hexagonal Ca2Mg3Zn (P6_3/mmc), neutral Mg-on-Zn antisite defect, 36 atoms/cell
functional: r2SCAN+D4
density of states within about 0.4 eV of the Fermi level: 0.545 states/eV per atom

rhombohedral BiSbSe2Te (R3m)
functional: r2SCAN+D3(BJ)
electron effective mass: 0.13 electron masses

monoclinic NbWS3Te (Pm), neutral missing Nb atom, 36 atoms/cell
functional: r2SCAN
density of states within about 0.4 eV of the Fermi level: 0.434 states/eV per atom

tetragonal HfRhPtAl (I-4m2)
functional: BLYP
density of states within about 0.4 eV of the Fermi level: 0.392 states/eV per atom

CrIrNi, film with its surfaces parallel to the (010) planes, ~8 Å thick, indexed on the ordered crystal's axes, outermost Cr replaced by V
functional: PBEsol
mean distance to the nearest neighbour: 2.466 Å
height between the outermost atoms: 6.224 Å
distance from a replaced site to the nearest atom of the rest of the film: 2.483 Å

monoclinic Ga4N3As (Pm)
functional: r2SCAN
lattice constant a: 5.924 Å
lattice constant b: 3.368 Å
lattice constant c: 11.08 Å

Y4SiSeS2 (P2/m)
functional: PBEsol
formation energy: -1.79 eV per atom

cubic SrPtGe(001) slab (P2_13), 6.6-Å-thick slab
functional: r2SCAN
surface energy: 1.04 J/m²

tetragonal PbPdF4 (I4/mcm), Fe incorporated on the Pd sublattice, on 1 of 4 sublattice sites
functional: PBEsol+U
net spin moment of the cell: 4 μB
largest spin moment on one atom: 3.796 μB

α-tin(II) oxide (P4/nmm), Mn incorporated on the Sn sublattice, on 1 of 16 sublattice sites
functional: r2SCAN+rVV10
lattice constant a: 3.785 Å
lattice constant c: 4.732 Å
mean distance from the doped site to its 4 nearest neighbours: 2.083 Å
change in volume per atom: -1.081 %

tetragonal InGa3(100) slab (I4/mmm), 6.1-Å-thick slab
functional: PBEsol
remark: doubtful
density of states within about 0.2 eV of the Fermi level: 0.400 states/eV per atom

BaPtIn3 (P4/nmm)
functional: HSE06
calculated band gap: 0.00 eV

Sc3Hf5N8 (R-3m), neutral Hf vacancy (site 2 of 3), 32-atom cell, from the pure elements
functional: OFR2
remark: doubtful: it includes the strain energy of another functional's geometry
formation energy: 3.05 eV

tetragonal TaRh2Ga (P4/mmm), neutral missing Rh atom, 32 atoms/cell
functional: HSE06
density of states within about 0.4 eV of the Fermi level: 0.389 states/eV per atom

tetragonal HfFeGe(001) slab (I4/mmm), 6.6-Å-thick slab
functional: PBEsol
surface energy: 1.53 J/m²

triclinic Ag2HgSe2 (P-1), Zn incorporated on the Ag sublattice, on 1 of 14 sublattice sites
functional: HSE06
calculated widest gap near the Fermi level: 1.021 eV
calculated gap between filled and empty levels: 0.000 eV

orthorhombic PbSn2Te3 (Immm)
functional: SCAN+rVV10
remark: doubtful: it includes the strain energy of another functional's geometry
formation energy: -0.26 eV per atom

orthorhombic TlTaSe3(010) slab (Pnma), 3.6-Å-thick slab
functional: HSE12
calculated smallest direct gap: 2.025 eV

RhPtPd4, film with its surfaces parallel to the (001) planes, ~13 Å thick, indexed on the ordered crystal's axes, outermost Pd replaced by Ag
functional: HSE12s
density of states within about 0.2 eV of the Fermi level: 0.407 states/eV per atom
spin polarisation near the Fermi level: -54.69 %
largest spin moment on one atom: 1.796 μB

trigonal HfNb2C3(10-10) slab (P-3m1), 11.0-Å-thick slab
functional: HSE06
remark: doubtful: it includes the strain energy of another functional's geometry
surface energy: 3.79 J/m²

cubic iron monosilicide (Pm-3m)
functional: PBEsol+DMFT
largest lasting moment of a d shell in the paramagnet: 0.129 μB
largest instantaneous moment of a d shell: 1.553 μB

monoclinic InGa6P2As5 (Cm), neutral missing Ga atom (site 1 of 6), 28-atom host supercell, chemical potentials taken from the elemental phases
functional: PBEsol+D3(BJ)
remark: doubtful: it includes the strain energy of another functional's geometry
formation energy: 3.67 eV

orthorhombic V3Fe4Ga (Pmmm)
functional: r2SCAN
remark: doubtful
longitudinal speed of sound in a polycrystal: 5.598 km/s
transverse speed of sound in a polycrystal: 3.264 km/s
elastic Debye temperature: 462.7 K

LiAgAl2Se4 (I-4)
functional: vdW-DF-cx
elastic constant C33: 56.39 GPa
elastic constant C44: 22.10 GPa
Poisson's ratio (Hill average): 0.352
longitudinal speed of sound in a polycrystal: 4.032 km/s
transverse speed of sound in a polycrystal: 1.925 km/s
elastic Debye temperature: 222.9 K